{"formula": "Sn3Sr2BaO9", "sg": "C2, No. 5", "xc": "r²SCAN", "mass per unit volume [g cm⁻³]": 6.63}
{"formula": "UAuRbTe3", "sg": "Cmcm, No. 63", "xc": "r²SCAN+rVV10", "mass per unit volume [g cm⁻³]": 7.50}
{"formula": "Co4MgY", "sg": "F-43m, No. 216", "xc": "r²SCAN", "mass per unit volume [g cm⁻³]": 6.70}
{"formula": "AgLaSrTeS2", "sg": "Cmcm, No. 63", "xc": "r²SCAN+rVV10", "remark": "elastically unstable", "mass per unit volume [g cm⁻³]": 5.07}
{"formula": "DyNbO4", "sg": "I41/a", "xc": "r²SCAN", "remark": "elastically unstable", "mass per unit volume [g cm⁻³]": 7.18}
{"formula": "CuLaON", "sg": "P4/nmm, No. 129", "xc": "r²SCAN", "remark": "elastically unstable", "mass per unit volume [g cm⁻³]": 6.70}
{"formula": "SnNiNp", "sg": "Pnma, No. 62", "xc": "r²SCAN", "mass per unit volume [g cm⁻³]": 11}
{"formula": "Ag2HfB2O6", "sg": "C2/m, No. 12", "xc": "r²SCAN", "mass per unit volume [g cm⁻³]": 6.58}
{"formula": "VS3", "sg": "P2_1/m, No. 11", "xc": "r²SCAN+rVV10", "mass per unit volume [g cm⁻³]": 3.57}
{"formula": "MnRbHP3O10", "sg": "C2/c, No. 15", "xc": "r²SCAN+U", "mass per unit volume [g cm⁻³]": 2.97}
{"formula": "TbB3O6", "sg": "C2/c", "xc": "r²SCAN", "mass per unit volume [g cm⁻³]": 4.97}
{"formula": "TaNbP3O12", "sg": "R3c, No. 161", "xc": "r²SCAN", "mass per unit volume [g cm⁻³]": 3.79}